A (110) slab of L21 TiPd₂Al (15.3-Å-thick slab) was studied in SOGGA, where its work function equals 4.31 eV.
The (10-11) surface of CoCu (R-3m) (6.4 Å film) was studied in GGA-PBEsol, where its work function equals 4.83 eV.